Simulation summary

[SevenNet-0 (machine-learned potential)] LaCuF6 in R-3m, #166: energy of formation = -2.65 eV/atom
[DFT (LDA)] K4ZnAsP in R3m, #160: volume = 32.6 Å³/atom
[hybrid DFT (HSE06)] alpha-nickel molybdate in C2/m, #12, +2.4% biaxial strain parallel to (001): net moment = 0.33 μB/atom
[rVV10] Te2AsPCl2 in Cm, #8: hole mass (harmonic mean over directions) = 0.533 m_e, shear modulus (Hill average) = 19.14 GPa, Young's modulus (Hill average) = 48.30 GPa, Poisson's ratio (Hill average) = 0.262